Simulation summary

r2SCAN+rVV10 with HSE06 band edges predicts that a cubic Si(100)/tetragonal InGaP2(100) [zincblende (110)] heterostructure has an Ev(Si) - Ev(InGaP2) of 0.37 eV and an Ec(Si) - Ec(InGaP2) of -0.29 eV.
r2SCAN+rVV10 with HSE06 band edges predicts that a trigonal SrMg2As2(10-11)/orthorhombic Ag2BaSnS4(010) heterostructure has an Ev(SrMg2As2) - Ev(Ag2BaSnS4) of 0.98 eV and an Ec(SrMg2As2) - Ec(Ag2BaSnS4) of 1.52 eV.
r2SCAN+rVV10 with HSE06 band edges predicts that C2221 BaNb2O6(010) on Fd-3m Bi2Sn2O7(110) has an Ev(BaNb2O6) - Ev(Bi2Sn2O7) of -1.01 eV.
r2SCAN+rVV10 with HSE06 band edges gives a cubic PbS(111)/monoclinic NdCuS2(001) heterostructure (remark: 4f levels left out) an Ev(PbS) - Ev(NdCuS2) of 1.15 eV.